{"formula": "B2 CoAl", "sg": "Pm-3m", "case": "+2% biaxial strain in the (111) plane", "xc": "MACE-MPA-0 (machine-learned potential)", "strain energy [meV/atom]": 11.52, "half-trace of the in-plane stress tensor (compression negative) [GPa]": 7.647}
{"formula": "molybdenum monocarbide", "sg": "#63", "case": "at 4 GPa", "xc": "PBEsol", "lowest zone-centre optic mode frequency (negative when imaginary) [cm⁻¹]": 137.4}
{"formula": "Hf₆AuSn", "sg": "#200", "xc": "r2SCAN", "density ρ [g/cm^3]": 13.84, "mean nearest-neighbor separation [Å]": 2.799, "a-axis length [Å]": 5.500, "Hf–neighbour distance averaged over the 14 closest atoms [Å]": 3.196}
{"formula": "Nb₃W₂Mo", "sg": "#38", "xc": "PBEsol", "room-temperature resistivity [micro-ohm cm]": 5}
{"formula": "MoNiAl₂", "sg": "#123", "xc": "optB88-vdW", "electronic DOS in a window of about ±0.2 eV centered on the Fermi energy [states/eV per atom]": 0.625, "average vF [10⁵ m/s]": 2.502}
{"formula": "PtNi₂Co₃", "sg": "#123", "xc": "HSE06", "remark": "doubtful: it relaxed to a cell whose proportions differ from the given one's by over 8%", "lowest zone-centre optic mode frequency (negative when imaginary) [cm⁻¹]": -323.4}
{"formula": "YNi₂Al", "sg": "#194", "xc": "LAK", "electronic DOS in a window of about ±0.2 eV centered on the Fermi energy [states/eV per atom]": 0.584}
{"formula": "Ga2GeTe", "sg": "I-42d", "case": "+1% biaxial strain in the (001) plane", "xc": "HSE06", "calculated minimum direct energy gap [eV]": 0.909, "strain energy [meV/atom]": 1.484, "half-trace of the in-plane stress tensor (compression negative) [GPa]": 0.873}
{"formula": "Al2Ga2SnAs2Se", "sg": "C2", "xc": "PBEsol", "isotropic shear modulus μ (Hill approximation) [GPa]": 31.22, "modulus of elasticity (Hill average) [GPa]": 79.39, "Γ-point frequency of the computational cell's topmost phonon branch [cm⁻¹]": 343.7, "energy of mixing ΔE_mix (reference states: Ga₄SnAs₂Se and Al₄SnAs₂Se, both in space group I-42m) [meV/atom]": -0.174, "ν_VRH": 0.272, "aggregate compressional wave velocity VP [km s⁻¹]": 4.677}
{"formula": "MnFe2Co3", "sg": "P4/mmm", "xc": "PBEsol", "remark": "without LO-TO splitting", "highest-frequency Γ mode without LO–TO splitting [cm⁻¹]": 304}
{"formula": "Pb3Si5Ge8", "sg": "R3m", "case": "on the lattice of Sn3Si5Ge8", "xc": "r2SCAN", "calculated VBM–CBM gap [eV]": 0.0}
{"formula": "CdZnO₂", "sg": "#31", "xc": "HSE03", "calculated VBM–CBM gap [eV]": 1.4}